Lu-substituted m-phase HfO2 (P21/c) with a Lu cation fraction of 6.25% and a compensating O-vacancy fraction of 1.56%, εxx = εyy = -2% referred to the polar phase's (001) plane, this phase's own lowest-energy orientation, one SQS realization, Hf30Lu2O63; PBEsol (remark: not checked against measurements); total energy relative to the ferroelectric orthorhombic (Pca2_1) film -41.9 meV per formula unit
hydroxylated wurtzite ZnO(0001) (5.6 bridging OH/nm²), surface O atom (bonded to H and Zn, and to Ga of the adsorbate; 0.6 Å above the adsorbate-free surface's top heavy atom) beside the adsorbed product of the step O-H* + GaCl3 → O-GaCl2* + HCl, coverage 0.92 × 10¹⁴ cm⁻²; HSE06 ΔSCF on r²SCAN+rVV10 geometries (remark: its lab check passed, but had no case like this; the slab has an unscreened polarization field; the slab's own field lowers the top's lines by roughly 0.2 eV against the substrate's; the product may have lower forms); O 1s core-level binding energy (CLBE, from the surface's pre-adsorption vacuum level, aligned to one measured peak) 535.51 eV; O 1s CLS relative to the substrate component 2.40 eV
bare, unpassivated (10-10) AlN, N atom (in C3H8N; bonded to 2 C, and to Al of the surface) of reacted Hf(NEtMe)4 (split into C9H24HfN3 (on Al and N) and C3H8N (on Al)), coverage 0.59 × 10¹⁴ cm⁻²; HSE06 ΔSCF on r²SCAN+rVV10 geometries (remark: not checked against measurements; other products may be lower); N 1s CLS (reference: N bound to 2 C and 1 Hf in gas-phase TEMAHf) -0.10 eV
subsurface interstitial C under the Ni-terminated δ-Ni2Si(100) surface, axis order b < a < c, 1.9 nm⁻² of C, most stable site (depth 2.15–4.3 Å); BEEF-vdW on rescaled rev-vdW-DF2 geometries (remark: the same calculation in rev-vdW-DF2 missed its lab check on pure metals); energy relative to adsorbed C 1.22 eV
Si dangling bond back-bonded to three Si atoms near the HfO2/Si(001) interface, 0.7 Å into the Si from interface 2, the lower (001) face of Si against HfO2, total charge 0, reaction: among the atoms of Si-H + HCl, a step that breaks Si-H, O-H and Hf-Cl and forms Si-Cl, Hf-Cl, Hf-H and H-H; r²SCAN+rVV10 (remark: one path at one site in one model; a more direct path may be much lower; not checked against measurements); relative energy of the transition structure (zero: neutral passivated defect alone + gaseous HCl) 0.80 eV
Sb-substituted Si dangling bond back-bonded to two C and one N near the interface between nitrided SiO2 and 4H-SiC(11-20), distance 0.7 Å from interface 1 into 4H-SiC; HSE06 (remark: one site in one model); net spin polarization N↑ − N↓ in charge state -1 1 Bohr magnetons; nearest-neighbor distance of the Sb atom, to N, charge state -1 2.134 Å; IAO atomic charge of Sb for the defect in charge state -1 0.63 e; maximum on-site spin moment from Hirshfeld partitioning, on Sb, charge state -1 0.48 Bohr magnetons
B4 Co2 Mo1 (Immm); HSE06 (remark: not checked against measurements; this method has a lower state, which isn't used); ρλ along the a axis at constant λ 14.0 ×10⁻¹⁶ Ω m²; ρλ along the b axis at constant λ 10.9 ×10⁻¹⁶ Ω m²; c-axis ρ₀λ figure of merit in the constant-mean-free-path approximation 24.3 ×10⁻¹⁶ Ω m²; ρλ averaged over directions at constant λ 14.7 ×10⁻¹⁶ Ω m²
aqueous-phase scission of the silicon–germanium bond in Si(GeH3)(SiH3)(OH)-GeH3 (a molecular model for SiGe) by the F⁻ ion, 3 additional explicit H₂O, etchant at 1 mol L⁻¹, associative reaction path; ωB97M-V/SMD//B3LYP-D4 (remark: this method missed its lab check); Gibbs energy change ΔG for forming the prereaction complex from the separated reactants at 25 °C 21.2 kJ mol⁻¹; relative Gibbs energy of intermediate 1 (adduct, 25 °C, separated reactants = 0) 29.3 kJ mol⁻¹; Gibbs free energy of the second intermediate (bond cleaved, new group on the central atom) relative to the separated reactants at 25 °C 32.7 kJ mol⁻¹; G_rel of the 3rd TS (H transfer, T = 25 °C, zero at separated reactants) 41.8 kJ mol⁻¹; relative Gibbs energy of the post-reaction complex (25 °C, separated reactants as zero) -40.5 kJ mol⁻¹
beta-Ga2O3 (C2/m), interstitial Zn, charge +2, no free-carrier scattering, 1e20 defects/cm³, axes b < c < a; HSE06 (partly with r²SCAN force constants) + T-matrix and Boltzmann transport (remark: the same calculation in r2SCAN missed its lab check on dopants that give free carriers; the defect's scattering is probably a little low); κL along a at 300 K 9.17 W/m·K; phonon thermal conductivity in the b direction at 300 K 13.8 W/m·K; κ_lat normal to the ab plane at 300 K 12.4 W/m·K
surface reaction HCHO_ads → HCO_ads + H_ads on Mo(110) with 12.5 × 10¹⁴ cm⁻² of preadsorbed CO, in-plane cell area 1.12 nm²; harmonic transition-state theory on RPBE//rev-vdW-DF2 (remark: the barrier may be too high, as the path starts above the reactants' lowest state); log10 of the reverse reaction rate per site in s⁻¹ at unit coverages and 300 °C 7.0
Ru1 Ti1 (Pm-3m), chromium diffusion by exchange with a vacancy, occupying the Ru lattice site, associated with a missing Ru atom; PBEsol on r²SCAN geometries (remark: not checked against measurements; an upper bound; activation energies built on it missed their lab check); migration energy for three-dimensional diffusion 4.16 eV; highest transition-state energy among the impurity hops, referenced to the ground-state impurity–vacancy complex 3.55 eV
gas-phase proton-transfer reaction SiF4 + CH3CH(CH3)OH → SiF3OCH(CH3)2 + HF; PW6B95-D3(BJ)//ωB97X-D3(BJ); H(products) − H(reactants) at 298 K 22.7 kJ mol⁻¹
reaction SiH3N(CH3)2* → N(CH3)2* + SiH3* on Si-terminated PtSi(011) (axes b < a < c) precovered with 3.8 CH3 per nm², in-plane cell area 1.58 nm²; harmonic transition-state theory on r²SCAN+rVV10//rev-vdW-DF2 (remark: the same calculation in rev-vdW-DF2 missed its lab check on clean surfaces' barriers; may be too fast, as any rise to the separated fragments isn't counted); log10 of the forward rate constant in s⁻¹ at 200 °C 8.5; log10 of the forward rate constant in s⁻¹ at 300 °C 9.1; log10 of the forward rate constant in s⁻¹ at 400 °C 9.6
monoclinic HfO2 (P21/c), Mg on Hf's site next to Sn on Hf's site, charge -1, spin 1/2, about C1 symmetry, nucleus: Sn with 7 O at 2.04 to 2.36 Å, part of the defect, 2.21 Å from the atom with the most spin; DD-PBE0 on HSE06 geometries (remark: this charge is never the stable one); net unpaired spin inside the atomic Voronoi polyhedron -0.005 electrons
TiO2 (I41/amd), (101) surface, anatase structure, 17.6 Å slab, relaxed in the 1×1 cell, cut between atomic planes 1.18 Å apart, with O outermost on both sides, for the Ti atom 0.85 Å below the outermost atom; r2SCAN (remark: may depend on the slab's thickness); outward relaxation relative to the bulk-terminated position -0.14 Å; in-plane displacement from the bulk position 0.01 Å; Bader effective charge Q 2.28 e; minimum Ti-O distance 1.774 Å
single W adatom on Ta(110) with 0.25 ML Ru substituted into the top layer; r²SCAN+rVV10 (remark: the added element's arrangement is assumed); closest Ta separation at the diffusion saddle point (lowest-barrier hop) 2.40 Å; perpendicular height at the transition state for the most favourable hop, referenced to the clean surface's highest atom 1.85 Å; Bader partial charge at the lowest-barrier hop's transition state -0.46 e; absolute value of the Hirshfeld-projected spin moment on the adatom, easiest-hop TS 0.91 Bohr magnetons
thermal ALD of Ir on Ir(100) from IrCp(CO)2, then O3, doses: 10 Pa for 2 s then 100 Pa for 10 s, with 5 s purges; a mean-field microkinetic model on RPBE//rev-vdW-DF2 (worse than guessing on published processes) (remark: this model missed its lab check; the precursor already loosens a ligand as it lands; the model has no sink for the precursor's carbon, so any that stays limits growth; etching; that may be false, as this functional puts deposition too far uphill; etching may be this functional's error); net number of Ir atoms deposited per unit area per cycle at 100 °C -1500 atoms/nm²; net number of Ir atoms deposited per unit area per cycle at 200 °C -1.5e+07 atoms/nm²; net number of Ir atoms deposited per unit area per cycle at 300 °C -1.2e+07 atoms/nm²; net number of Ir atoms deposited per unit area per cycle at 400 °C -1e+07 atoms/nm²
Si dangling bond with one O and two Si back-bonds near the interface of SiO2 on Si(001) (model 3), 0.7 Å into the Si from interface 2, total charge 0, reaction: Si-H + H′2 → Si-H′ + HH′; RPBE (remark: one path at one site in one model; the same calculation in HSE06 missed its lab check); energy of the initial state with respect to a lone neutral passivated site and a free H2 molecule 1.11 eV; relative energy of the transition structure (zero: neutral passivated defect alone + gaseous H2) 2.44 eV
a Ga vacancy near the interface of SiO2 on the polar faces of GaN, 1.2 Å into the GaN from interface 2, the N face, (000-1), of GaN against SiO2, at a site bonded to 4 N; HSE06 (remark: one site in one model); net spin polarization N↑ − N↓ in charge state 0 1 Bohr magnetons; R_min(N-N) across the vacancy (charge 0) 1.16 Å; maximum on-site spin moment from Hirshfeld partitioning, on N, charge state 0 0.53 Bohr magnetons
diamond-cubic Ge, fluorine in an interstitial position next to a monovacancy, lowest-energy structure taken separately for each charge; DD-r²SCAN; (+/0) thermodynamic transition level above the valence band edge 0.04 eV; pressure coefficient of the energy separation from the VBM up to the (+1/0) level -10 meV/GPa; pressure coefficient of the (+1/0) transition level relative to the conduction band, as depth below the CBM 59 meV/GPa
zircon (ZrSiO4), hydrogen in an interstitial position next to a lanthanum-on-zirconium substitution, charge +1, spin 1/2, about C1 symmetry, nucleus: La with 8 O at 2.29 to 2.58 Å, part of the defect, 2.58 Å from the atom with the most spin; DD-PBE0 on HSE06 geometries (remark: this charge is never the stable one); net unpaired spin inside the atomic Voronoi polyhedron 0.007 electrons
tetragonal rutile SnO2, silver-on-tin substitution, charge 0, spin 1/2, about C2h symmetry, nucleus: O with 2 Sn at 2.02 Å and 1 Ag at 2.17 Å, 2.17 Å from the atom with the most spin, mean of 2 alike; r²SCAN on HSE06 geometries; eQV_zz/h at the ¹⁷O nucleus 7.55 MHz; net unpaired spin inside the atomic Voronoi polyhedron 0.228 electrons
diffusion of the interstitial C along the coincidence interface of B20 CoSi(001) with Ti-terminated TiN(111), 6:15 lattice match, 0° rotation, strains of 1.5% and -2.4% in TiN; PBEsol (remark: the same calculation in r2SCAN missed its lab check; an idealized interface; not relaxed in its magnetic state; the interface was relaxed in a higher electronic state); migration barrier Em, [100] direction 1.79 eV; migration barrier Em, [010] direction 1.79 eV; excess migration barrier over bulk for the easiest direction 1.32 eV; migration barrier in the easiest direction minus the bulk's, plus the segregation energy -2.71 eV
polar orthorhombic (Pca21) Hf0.25Zr0.75O2 with Ba on 3.12% of the cation sites and compensating vacancies on 1.56% of the O sites, stress-free, one quasi-random Zr24Hf7BaO63 cell; LDA; mean static relative permittivity at constant strain 24.1; static dielectric constant along the long a axis at fixed strain 21.2; strain-clamped static dielectric constant εbb 25.5; static relative permittivity εr along the polar c-axis at constant strain 25.6